Calculated properties

formula; symmetry; system; functional; remark; result
zincite (ZnO); -; In substituting for Zn next to Sn substituting for Zn (In_Zn–Sn_Zn); DFT-r2SCAN; -; relative energy of the most stable configuration found at 4.56 Å separation (q = +3, closest pair set to zero) -0.28 eV
monoclinic HfO2; -; Zr substituting for Hf next to a vacant Hf site (Zr_Hf–Va_Hf); DFT-r2SCAN; Zr_Hf–v_Hf(-4) may not be converged; relative energy of the most stable configuration found at 4.54 Å separation (q = -4, closest pair set to zero) 0.15 eV
m-ZrO2; -; Al substituting for Zr next to F substituting for O (Al_Zr–F_O); DFT-r2SCAN; -; "relative energy of the most stable configuration found at 4.91 Å separation (q = 0, closest pair set to zero) 0.39 eV; relative energy of the most stable configuration found at 5.02 Å separation (q = 0, closest pair set to zero) 0.43 eV"
4H-SiC; P6_3mc, No. 186; Ga substituting for Si next to Si on the C site (Ga_Si–Si_C); DFT-r2SCAN; Ga_Si–Si_C can rearrange into a lower defect; relative energy of the most stable configuration found at 3.61 Å separation (q = -1, closest pair set to zero) -0.26 eV